Compound  Symmetry  Method  Result
TaMnFe$_4$  #216  r²SCAN  ħω_p (intraband, unscreened) 3.32 eV; lowest bulk plasmon energy 9.51 eV; solar energy absorption of an opaque layer 40 %; visible light transmittance of a 10 nm film 17 %; mean interband ε″ (800–2500 nm) 45
Ag$_2$GaAlSe$_4$  #82  r²SCAN+rVV10  hole eff. mass (ab plane) 1.1 m0; hole effective mass along [001] 0.52 m0
BaRh12P6  R-3m  r²SCAN  reflectance at 450 nm 47 %; reflectance at 550 nm 48 %; reflectance at 633 nm 49 %; reflectance at 650 nm 49 %
CsCl-type CaCd  -  r²SCAN  real permittivity ε′ at 633 nm 0.60; ε$_2$ at 633 nm 6.5
Ac$_2$SiI$_2$  #166  r²SCAN+rVV10  calculated band-gap energy 0.60 eV
Na$_3$Ga(PO$_4$)$_2$  #2  r²SCAN shifted to the HSE06 gap  static index of refraction (electronic only) 1.56; high-frequency dielectric constant 2.45; index of refraction at 589 nm 1.58; birefringence in the long-wavelength limit 0.007; birefringence value (Δn) at λ = 589 nm 0.008; Abbe coefficient 74
La$_3$Y$_2$Au$_3$  #71  r²SCAN  5d orbital population per La atom (occupied states) 2.2; centroid of the occupied La 5d PDOS (E$_F$ = 0) -2.07 eV; 4f orbital population per La atom (occupied states) 0.2; centroid of the occupied La 4f PDOS (E$_F$ = 0) -1.84 eV; 4d orbital population per Y atom (occupied states) 2.1; centroid of the occupied Y 4d PDOS (E$_F$ = 0) -1.14 eV
MgAlGe  #62  r²SCAN  Al 3p contribution to N(E$_F$) in states per eV per Al atom 0.20; Ge 4s contribution to N(E$_F$) in states per eV per Ge atom 0.068; Ge 4p contribution to N(E$_F$) in states per eV per Ge atom 0.14